aqueous [Bi(C2H8N2)2(H2O)4]³⁺, distorted dodecahedral, singlet, ligand bound by 4 amine N; ligand, in any protonation state: ethylenediamine; B3LYP-D4/C-PCM with no outer waters; bond distance d(O–H) for the H with the most positive atomic charge: 0.971 Å; ZPE correction: 855.4 kJ/mol; Bi coordination number: 8
[WOF3(OH)2]2− in water, octahedral, doublet; B3LYP-D4/C-PCM with no outer waters; bond distance d(O–H) for the H with the most positive atomic charge: 0.970 Å; ZPE correction: 90.0 kJ/mol; W coordination number: 6
aqueous [Fe(C6H6O7)(H2O)3], octahedral, quintet, ligand bound by 1 alcohol OH and 2 carboxyl O, protonated at carboxyl O and coordinated alcohol O; ligand, in any protonation state: citrate; B3LYP-D4/C-PCM with no outer waters; bond distance d(O–H) for the H with the most positive atomic charge: 0.971 Å; ZPE correction: 531.1 kJ/mol; Fe coordination number: 6
[Ce(C2H4NO2)(H2O)6]²⁺ in aqueous solution, dodecahedral, doublet, ligand bound by 1 O on N and 1 carbonyl O, protonated at amide N; ligand, in any protonation state: acetohydroxamate; B3LYP-D4/C-PCM with no outer waters; bond distance d(O–H) for the H with the most positive atomic charge: 0.971 Å; ZPE correction: 546.4 kJ/mol; Ce coordination number: 8
[Cr(CH3N5)(OH)2(H2O)3]⁺ dissolved in water, octahedral, quartet, ligand bound by 1 ring N, protonated at ring N; ligand, in any protonation state: 5-aminotetrazolate; B3LYP-D4/C-PCM with no outer waters; bond distance d(O–H) for the H with the most positive atomic charge: 0.972 Å; ZPE correction: 438.1 kJ/mol; Cr coordination number: 6